Computed values

NbScLu₂O₇ (Cmcm) was studied in GGA-PBEsol (remark: doubtful), where its electron effective mass m* equals 2.18 m_0.
Within HSE, Sr2Ca2Ga3GeN4 (Pm) is found to have a DOS near EF (about ±0.4 eV) of 0.142 states/eV per atom.
Within SevenNet-0 (machine-learned potential), SnFe₄Co₈Si₃ (Pm3̄m) is found to have a frequency of the lowest Γ-point optical mode (negative values denote imaginary frequencies) of 62.12 cm-1.
Within r²SCAN, ZnN6 (C2) (at 4 GPa) is found to have a strong-absorption onset (α = 10 μm⁻¹) of 3.948 eV, an optical reflectance for 589 nm light of 14.01 %, a refractive index at 589 nm of 2.196, a 589 nm extinction coefficient of 0.000, a refractive index at 193 nm of 1.532 and a 193 nm extinction coefficient of 2.510.
Within DFT-LDA, La8Cu2Ag (C2/m) is found to have a DOS near EF (about ±0.4 eV) of 1.184 states/eV per atom.
AgAlSiTe2Se2 (P1) was studied in r²SCAN (remark: doubtful), where its directional harmonic mean hole mass ⟨1/mh*⟩⁻¹ equals 1.253 m_0.
Within r²SCAN+D3(BJ), Al₅InP₂As₄ (P3m1) is found to have a directional harmonic mean hole mass ⟨1/mh*⟩⁻¹ of 0.310 m_0 and a median photon energy hν for optical transitions of 4.853 eV.
Within r²SCAN+D3(BJ), C2Cl16Si6 (P-1) (at 4.5 GPa) is found to have a theoretical lowest direct band-gap energy E_dir of 4.915 eV.
CaSnO3 (P4/mbm) was studied in HSE, where its theoretical lowest direct band-gap energy E_dir equals 4.191 eV and its median photon energy hν for optical transitions equals 10.86 eV.
Mg3HgSe4 (Pmm2) was studied in r²SCAN, where its Debye temperature (elastic) equals 214.2 K.
Y3Pd2In3 (P-62m) (-1.6% biaxial strain in the (0001) plane) was studied in r²SCAN, where its strain perpendicular to the (0001) plane equals 2.054 %.
CaCoIn (Pnma) (at 1 GPa) was studied in r²SCAN+SOC, where its DOS near EF (about ±0.4 eV) equals 0.960 states/eV per atom.
Ag₂BeSiTe₄ (I4̄2m) was studied in GGA-PBEsol (remark: doubtful: the gap is so narrow that the bands may be crossed or inverted), where its theoretical bandgap energy equals 0.04 eV.
Within HSE, SrCdYTaO6 (F-43m) is found to have an average volume per atom of 13.9 Å3/atom.
beta-SnS (Cmcm) (+1% biaxial strain in the (001) plane) was studied in r²SCAN, where its strain energy equals 0.798 meV/atom and its average in-plane stress (tensile positive) equals 0.562 GPa.
Hg₂MgSSe₂ (Cmc2₁) was studied in DFT-LDA (remark: doubtful: it includes the strain energy of another functional's geometry), where its formation energy from the elements equals -0.60 eV per atom.
Within DFT-LDA, C₁₄H₁₂F₁₂I₂N₂ (P1̄) (P = 6 GPa) is found to have a theoretical lowest direct band-gap energy E_dir of 3.529 eV.
Within r²SCAN+D3(BJ), TiNAt (Pmmn) is found to have a calculated density of 6.911 g cm⁻³, a mean nearest-neighbour distance of 2.312 Å, an a-axis length of 3.566 Å, a b lattice parameter of 3.966 Å, a c of 9.235 Å and an avg. NN distance at the Ti site (4 neighbors) of 2.022 Å.
Ga₂Cd₂O₅ (R3m) was studied in HSE, where its average volume per atom equals 12.6 Å3/atom.
La2Li3AlGe4 (P-4m2) was studied in r²SCAN, where its theoretical bandgap energy equals 0.00 eV.
NbCuO₃ (C2/m) (+4.5% uniaxial strain parallel to [100]) was studied in GGA-PBEsol, where its strain energy equals 5.563 meV/atom and its uniaxial stress (tension positive) equals 3.246 GPa.
NaAlSiO4 (C2) was studied in HSE, where its formation energy from the elements equals -2.86 eV per atom. Measurements on Na2Al2Si2O8 (phase not stated) find a formation enthalpy of -1006.2 kcal/mol (298 K, crystalline, not glass).
Pt₂Co₃Fe₃ (Fmmm) (-1.5% biaxial strain parallel to (010)) was studied in GGA-PBEsol, where its net spin moment equals 1.68 Bohr magnetons per atom.
Within LC-ωPBE, BeCd₃S₂Te₂ (Pm) is found to have a theoretical bandgap energy of 6.11 eV.